amorphous InGaZnO4 generated with a cooling rate of 270 K/ps, In atom (bonded to 4 O; 2.84 Å from the defect) at an O vacancy holding two H (charge +2; as one H on metal and a hydroxyl; the missing O was bonded to 2 Ga and 1 Zn; nearest metals Ga at 1.8 Å, Zn at 1.9 Å, Ga at 2.4 Å, In at 2.8 Å and Zn at 3.6 Å)
functional: LAK on r2SCAN geometries
remark: such values missed their lab check, which had only other elements; a learned potential made the glass; includes a lasting rearrangement of the glass
¹¹⁵In quadrupolar coupling constant C_Q: 196 MHz